AlW2 (P-3m1) | r²SCAN | volume 15.5 Å³/atom